At the r2SCAN with HSE06 band edges level, tungsten substituting for arsenic (WAs) in tetragonal arsenic pentoxide (at (0.1, 0.1, 0), Wyckoff 4a) (remark: further charges may be stable) shows a trap level Et − Ev (0/+) of 2.85 eV and a trap depth Ec − Et (0/+) of 0.83 eV.
According to HSE, chlorine substituting for nitrogen (ClN) in a-Si36.36N18.18O45.45 (site-to-site average) (remark: this method failed its lab check in oxides; a learned potential made the glass; HSE06 spreads holes too much in silica; the carrier often lies away from the defect) has a trap level Et − Ev (+/2+) of 1.85 eV, a trap depth Ec − Et (+/2+) of 3.60 eV, a trap level Et − Ev (0/+) of 1.15 eV, a trap depth Ec − Et (0/+) of 4.30 eV, a trap level Et − Ev (0/2+) of 1.50 eV and a trap depth Ec − Et (0/2+) of 3.95 eV.
At the r2SCAN with HSE06 band edges level, a tungsten vacancy defect (VW) in tungsten trioxide (P21/c) shows a trap level Et − Ev (6-/2-) of 2.43 eV and a trap depth Ec − Et (6-/2-) of 0.65 eV.
According to HSE, a sulfur antisite on the tin site (SSn) in α-tin monosulfide (Pnma) has a trap level Et − Ev (2-/0) of 0.56 eV and a trap depth Ec − Et (2-/0) of 0.62 eV.
According to DD-RSH-CAM, a molybdenum vacancy defect (VMo) in double perovskite strontium magnesium molybdate (I4/m) has a trap level Et − Ev (6-/5-) of 3.56 eV and a trap depth Ec − Et (6-/5-) of 1.07 eV.
According to r²SCAN, the nitrogen–calcium complex (NO–CaZr) in monoclinic zirconia (remark: the host may rearrange around Ca_Zr–N_O(0)) has a trap level Et − Ev (0/+) of 1.41 eV.
According to HSE, carbon substituting for oxygen (CO) in rocksalt barium oxide (remark: further charges may be stable) has a trap level Et − Ev (2+/4+) of 2.16 eV, a trap depth Ec − Et (2+/4+) of 1.16 eV, a trap level Et − Ev (0/2+) of 2.17 eV and a trap depth Ec − Et (0/2+) of 1.16 eV.
At the HSE level, Tl on Bi's site in TlBiS2 (R-3m) (remark: further charges may be stable) shows a trap level Et − Ev (2-/0) of 0.38 eV and a trap depth Ec − Et (2-/0) of 0.45 eV.
According to HSE, a sulfur vacancy defect (VS) in tetradymite (Bi2Te2S) (R-3m) (remark: further charges may be stable) has a trap level Et − Ev (0/2+) of 0.73 eV and a trap depth Ec − Et (0/2+) of 0.05 eV.
At the r2SCAN with HSE06 band edges level, tungsten substituting for tantalum (WTa) in barium metatantalate (P-31m) shows a trap level Et − Ev (0/+) of 3.98 eV, a trap depth Ec − Et (0/+) of 1.95 eV, a trap level Et − Ev (-/0) of 4.45 eV, a trap depth Ec − Et (-/0) of 1.48 eV, a trap level Et − Ev (2-/-) of 5.26 eV and a trap depth Ec − Et (2-/-) of 0.67 eV.
At the HSE level, I on Se's site in BiSiSe3 (R-3) shows a trap level Et − Ev (-/+) of 0.97 eV and a trap depth Ec − Et (-/+) of 0.33 eV.
According to r2SCAN with HSE06 band edges, a copper interstitial defect (Cu(i)) in K3P6N11 (P4132) has a trap level Et − Ev (-/+) of 3.69 eV and a trap depth Ec − Et (-/+) of 1.71 eV.
According to HSE, a germanium vacancy defect (VGe) in ternary skutterudite Rh2Ge3Se3 (R-3) (18f site at (0.01, 0.17, 0.84)) (remark: further charges may be stable) has a trap level Et − Ev (2-/-) of 0.26 eV, a trap depth Ec − Et (2-/-) of 0.71 eV, a trap level Et − Ev (3-/2-) of 0.95 eV and a trap depth Ec − Et (3-/2-) of 0.02 eV.
At the r2SCAN with HSE06 band edges level, nitrogen substituting for oxygen (NO) in Ti(SeO3)2 (P21/c) (Wyckoff 4e, x = 0.26, y = 0.16, z = 0.17) (remark: further charges may be stable) shows a trap level Et − Ev (-/3+) of 1.76 eV and a trap depth Ec − Et (-/3+) of 2.26 eV.
According to r2SCAN with HSE06 band edges, O vacancy in Ba2Si3O8 (P21/c) (site 4e at 0.23 0.23 0.48) (remark: further charges may be stable) has a trap level Et − Ev (+/2+) of 3.02 eV and a trap depth Ec − Et (+/2+) of 3.28 eV.
According to HSE, Al on Ge's site in stannite Cu2ZnGeS4 (I-42m) has a trap level Et − Ev (-/0) of 0.09 eV and a trap depth Ec − Et (-/0) of 1.55 eV.
According to HSE, an indium vacancy defect (VIn) in Bi3InMo2O12 (C2/c) (remark: further charges may be stable) has a trap level Et − Ev (2+/3+) of 0.57 eV and a trap depth Ec − Et (2+/3+) of 3.38 eV.
According to r2SCAN with HSE06 band edges, lanthanum substituting for barium (La(Ba)) in BaAg2MgV2O8 (P-3) (remark: further charges may be stable) has a trap level Et − Ev (0/+) of 3.59 eV and a trap depth Ec − Et (0/+) of 0.83 eV.
At the HSE level, a lithium interstitial defect (Li(i)) in black phosphorus shows a trap level Et − Ev (0/+) of 0.51 eV and a trap depth Ec − Et (0/+) of 0.02 eV.
According to r²SCAN, the aluminum–aluminum complex (AlGe–AlGe) in germanium-I has a trap level Et − Ev (-/0) of 0.01 eV and a trap level Et − Ev (2-/-) of 0.19 eV.
At the DD-RSH-CAM level, an oxygen vacancy defect (VO) in Cu2MoO4 (Fddd) shows a trap level Et − Ev (+/2+) of 0.79 eV, a trap depth Ec − Et (+/2+) of 2.75 eV, a trap level Et − Ev (0/+) of 1.34 eV, a trap depth Ec − Et (0/+) of 2.21 eV, a trap level Et − Ev (-/0) of 2.35 eV and a trap depth Ec − Et (-/0) of 1.19 eV.
At the PBE0 level, N on O's site next to a vacancy of Al in rhombohedral LaAlO3 (R-3c) shows a trap level Et − Ev (+/2+) of 2.13 eV, a trap level Et − Ev (3-/+) of 2.97 eV and a trap level Et − Ev (4-/3-) of 3.24 eV.
According to HSE, nickel substituting for germanium (NiGe) in Ag2HgGeTe2S2 (C2) has a trap level Et − Ev (2-/-) of 0.46 eV and a trap depth Ec − Et (2-/-) of 0.40 eV.
According to r2SCAN with HSE06 band edges, W on Ta's site in Sr4Ta2O9 (P63/m) has a trap level Et − Ev (3-/2-) of 5.68 eV and a trap depth Ec − Et (3-/2-) of 0.21 eV.